First-principles data

## tetragonal CdLiCsTe2 in I-4m2, No. 119
PBEsol results
mean electron mass: 0.17 electron masses

## monoclinic Al3Ga3SbP2As3 in Cm, No. 8
PBEsol results
remark: doubtful
mean electron mass: 0.24 electron masses

## MgCd3ZnTe5 in R3m
r²SCAN results
mean electron mass: 0.12 electron masses

## orthorhombic YbLaS3 in Cmcm, No. 63
PBEsol results
mean electron mass: 0.53 electron masses

## LaH2I in P-3m1, sheet, 2 layers
N12-SX results
mean electron mass: 0.89 electron masses

## rhombohedral GaLuO3 in R-3c, No. 167
MVS results
mean electron mass: 0.39 electron masses

## orthorhombic HgSe in Pnma, No. 62
r2SCAN+D3(BJ) results
mean electron mass: 0.28 electron masses
observed: HgSe (zinc blende, F-43m): electron mass = 0.03 m_e

## orthorhombic VNbSc2O8 in Amm2, No. 38
PBEsol results
remark: doubtful
mean electron mass: 1.34 electron masses

## cubic ZnSr2SeO6 in Fm-3m, No. 225
HSEsol results
mean electron mass: 0.26 electron masses

## Cd2HgS2Te in Imm2
HSE06 results
mean electron mass: 0.10 electron masses

## orthorhombic MgSiPAs in I2_12_12_1, No. 24
r²SCAN results
mean electron mass: 0.34 electron masses

## monoclinic ZnCd4Se3S2 in C2, No. 5
PBEsol results
mean electron mass: 0.08 electron masses